First-principles data

1. amorphous hydrogenated silicon carbonitride (a-SiCN:H) containing 21 at.% hydrogen (Si46N32C26H28 model), one NH3 molecule, most stable site in a single supercell, center 0.4 Å from the nearest unperturbed host atom, shortest guest–host distance d(N–Si) = 1.86 Å: r2SCAN on r2SCAN+rVV10 geometries (remark: not checked against measurements; the glass is a bond-switching model; bonds of the glass change; for the intact gas, which may also react with the glass; counted from a lower form of the glass) gas insertion energy E_ins (w.r.t. the free gas, negative for binding) -1.55 eV
2. interstitial Bi in amorphous SiO2, q = 0, ensemble mean over amorphous models, lowest-energy site in each: PBEsol on r2SCAN geometries (remark: not checked against measurements; a learned potential made the glass) dissolution energy relative to bulk Bi 2.99 eV, solution energy relative to a free Bi atom 0.09 eV
3. cubic zirconium(III) nitride (space group Fm-3m, no. 225), Li on the Zr site (Li(Zr)): optB86b-vdW on r2SCAN geometries (remark: not checked against measurements) Li impurity formation energy, referenced to bulk Li and bulk Zr 1.40 eV
4. TiO2 in the amorphous state, one H2 molecule, most stable site in a single supercell, center 2.29 Å from the nearest unperturbed host atom, shortest guest–host distance d(H–O) = 2.23 Å: rev-vdW-DF2 on r2SCAN+rVV10 geometries (remark: not checked against measurements; a learned potential made the glass) gas insertion energy E_ins (w.r.t. the free gas, negative for binding) 0.24 eV
5. tetragonal titanium trialuminide (space group I4/mmm, no. 139), Mo on the Ti site (Mo(Ti)): r2SCAN (remark: not checked against measurements) Mo impurity formation energy, referenced to bulk Mo and bulk Ti 0.12 eV
6. fluorinated silicate glass (SiOF) containing 7 at.% F (Si36F8O68 cell), one Kr atom, most stable site in a single supercell, center 2.99 Å from the nearest unperturbed host atom, shortest guest–host distance d(Kr–F) = 3.12 Å: rev-vdW-DF2 on r2SCAN+rVV10 geometries (remark: not checked against measurements; the glass is a bond-switching model) gas insertion energy E_ins (w.r.t. the free gas, negative for binding) -0.24 eV
7. tetragonal Ti2CN (space group I41/amd, no. 141), interstitial Al atom (Al(i)), alloy with an ordered atomic arrangement: RPBE on r2SCAN geometries (remark: not checked against measurements) dissolution energy of Al, referenced to bulk Al 7.09 eV
8. Pt (space group Fm-3m), interstitial N, most stable site, N next to 4 Pt, N taken from N2 gas: RPBE on rescaled r2SCAN geometries (remark: the same calculation in r2SCAN missed its lab check on heats of solution; run without spin, though r2SCAN would give the crystal moments) heat of solution without zero-point correction 2.29 eV, solution energy including r2SCAN zero-point energy 2.34 eV
9. Ti2AlC (space group P63/mmc), B trapped at a vacancy of C, B next to 6 Ti, including the vacancy's formation, B taken from B2H6 with release of H2, removed C referred to the pure element: RPBE on rescaled r2SCAN geometries (remark: not checked against measurements) heat of solution without zero-point correction 1.57 eV, solution energy including r2SCAN zero-point energy 1.26 eV
10. amorphous hydrogenated silicon carbonitride (a-SiCN:H) containing 39 at.% hydrogen (Si36N22C28H54 model), one HF molecule, most stable site in a single supercell, center 1.89 Å from the nearest unperturbed host atom, shortest guest–host distance d(H–N) = 1.34 Å: r2SCAN on r2SCAN+rVV10 geometries (remark: not checked against measurements; the glass is a bond-switching model; for the intact gas, which may also react with the glass) gas insertion energy E_ins (w.r.t. the free gas, negative for binding) -0.59 eV
11. cubic tungsten mononitride (space group Pm-3m, no. 221), Si on the N site (Si(N)), Δμi ≤ 0 and vacancy E_f ≥ 0 as the only bounds on the rich limits, no limits from other compounds: optB86b-vdW on r2SCAN geometries (remark: not checked against measurements) heat of solution of bulk silicon at the W-rich limit 1.72 eV, heat of solution of bulk silicon at the N-rich limit 2.80 eV
12. orthorhombic molybdenum mononitride (space group Pnma, no. 62), W on the Mo site (W(Mo)), Δμi ≤ 0 and vacancy E_f ≥ 0 as the only bounds on the rich limits, no limits from other compounds: PBEsol on r2SCAN geometries (remark: not checked against measurements; the perfect host can distort, which makes this less sure) heat of solution of bulk tungsten at the Mo-rich limit 0.37 eV, heat of solution of bulk tungsten at the N-rich limit -0.70 eV
13. cubic scandium trialuminide (space group Pm-3m, no. 221), Li on the Al site (Li(Al)): r2SCAN (remark: not checked against measurements) Li impurity formation energy, referenced to bulk Li and bulk Al 0.31 eV
14. an extra Sn atom in fluorosilicate glass (SiOF) with 7% F, charge +2, Fermi level at mid-gap, mean over cells' lowest sites: DD-PBE0 on r2SCAN geometries (remark: not checked against measurements; the glass is a bond-switching model) solution energy relative to a free Sn atom -0.92 eV
15. amorphous SiBCN with 8% H (modelled as Si28B24N54C8H10), one CH4 molecule, at one cell's lowest site, centred 2.42 Å from the nearest atom of the undisturbed glass, closest contact H to H 2.20 Å: rev-vdW-DF2 on r2SCAN+rVV10 geometries (remark: not checked against measurements; the glass is a bond-switching model; for the intact gas, which may also react with the glass) gas insertion energy E_ins (w.r.t. the free gas, negative for binding) -0.39 eV
16. cubic hafnium(III) nitride (space group Fm-3m, no. 225), Ti on the Hf site (Ti(Hf)), Δμi ≤ 0 and vacancy E_f ≥ 0 as the only bounds on the rich limits, no limits from other compounds: RPBE on r2SCAN geometries (remark: not checked against measurements) heat of solution of bulk titanium at the Hf-rich limit -0.40 eV, heat of solution of bulk titanium at the N-rich limit -1.17 eV
17. interstitial Mo in amorphous Al2O3, total charge +1, EF halfway between the band edges, sample mean over cells with the metal at each cell's lowest-energy site: HSE06 on r2SCAN geometries (remark: not checked against measurements; a learned potential made the glass; the glass settled further in some cells) solution energy relative to a free Mo atom -1.87 eV
18. Mo (space group Im-3m), C trapped at a vacancy, C next to 5 Mo, including the vacancy's formation, C taken from diamond: RPBE on rescaled r2SCAN geometries (remark: not checked against measurements) heat of solution without zero-point correction 2.53 eV
19. cubic Ru-Ti compound RuTi (space group Pm-3m, no. 221), interstitial H atom (H(i)), H absorbed from H2 gas into its preferred site, coordinated to 2 Ru and 2 Ti: PBEsol on rescaled r2SCAN geometries (remark: not checked against measurements) heat of solution without zero-point correction 0.38 eV, solution energy including r2SCAN zero-point energy 0.48 eV
20. SiO2 (amorphous, low density), one HF molecule, most stable site in a single supercell, center 2.7 Å from the nearest unperturbed host atom, shortest guest–host distance d(H–O) = 1.76 Å: r2SCAN on r2SCAN+rVV10 geometries (remark: not checked against measurements; the glass is a bond-switching model) gas insertion energy E_ins (w.r.t. the free gas, negative for binding) -0.34 eV
21. hexagonal titanium (space group P63/mmc, no. 194), Mn on a lattice site (Mn(Ti)): RPBE on r2SCAN geometries (remark: not checked against measurements) dissolution energy of Mn, referenced to bulk Mn 0.24 eV
22. interstitial Rh in amorphous Ta50N32O18, starting positions at the largest voids, after relaxation, mean over sites: RPBE on r2SCAN geometries (remark: not checked against measurements; a learned potential made the glass; the glass settled further at some sites) dissolution energy relative to bulk Rh 0.07 eV
23. interstitial Mo in amorphous Pd80Si20, starting positions at the largest voids, after relaxation, mean over sites: RPBE on r2SCAN geometries (remark: not checked against measurements; a learned potential made the glass) dissolution energy relative to bulk Mo 1.32 eV
24. cubic trinickel silicide (space group Pm-3m, no. 221), bound B–vacancy pair, with the vacancy on the Ni site,, B coordinated by 8 Ni and 4 Si, vacancy formation energy included, B referenced to α-rhombohedral boron and removed Ni to elemental Ni: RPBE on rescaled r2SCAN geometries (remark: not checked against measurements) heat of solution without zero-point correction 1.05 eV
25. interstitial Li in amorphous TiN, starting positions at the largest voids, after relaxation, mean over sites: r2SCAN (remark: not checked against measurements; a learned potential made the glass; the glass settled further at some sites) dissolution energy relative to bulk Li -0.51 eV
26. cubic titanium(III) nitride (space group Fm-3m, no. 225), bound B–vacancy pair, with the vacancy on the Ti site,, B coordinated by 3 N, vacancy formation energy included, B from B2H6 releasing H2, removed Ti referenced to elemental Ti: r2SCAN (remark: not checked against measurements) heat of solution without zero-point correction 4.60 eV, zero-point-corrected energy of solution ΔE_sol 4.30 eV
27. porous organosilica glass (SiCOH) with Me/Si = 2/3 (simulation cell: Si27C18O45H54), one HCl molecule, most stable site in a single supercell, center 2.91 Å from the nearest unperturbed host atom, shortest guest–host distance d(H–O) = 1.86 Å: PBE0-D3(BJ) on r2SCAN+rVV10 geometries (remark: not checked against measurements; the glass is a bond-switching model) gas insertion energy E_ins (w.r.t. the free gas, negative for binding) -0.46 eV
28. cubic nickel monoaluminide (space group Pm-3m, no. 221), Li on the Ni site (Li(Ni)): r2SCAN (remark: not checked against measurements) Li impurity formation energy, referenced to bulk Li and bulk Ni 0.94 eV
29. cubic cobalt disilicide (space group Fm-3m, no. 225), Ta on the Si site (Ta(Si)): r2SCAN (remark: not checked against measurements) Ta impurity formation energy, referenced to bulk Ta and bulk Si 0.58 eV
30. cubic titanium(IV) carbide (space group Fm-3m, no. 225), interstitial Cu atom (Cu(i)): optB86b-vdW on r2SCAN geometries (remark: not checked against measurements; it pushes an atom of C off its site) dissolution energy of Cu, referenced to bulk Cu 5.52 eV
31. trigonal niobium subnitride (space group P-31m, no. 162), Co on the Nb site (Co(Nb)): PBEsol on r2SCAN geometries (remark: not checked against measurements) Co impurity formation energy, referenced to bulk Co and bulk Nb 2.49 eV
32. Tl dissolved interstitially in amorphous silicon nitride SiN:H with 20% H, total charge +1, EF halfway between the band edges, sample mean over cells with the metal at each cell's lowest-energy site: r2SCAN (remark: not checked against measurements; the glass is a bond-switching model; the guest binds to a flaw of the glass in some cells) dissolution energy relative to bulk Tl 0.98 eV, solution energy relative to a free Tl atom -1.11 eV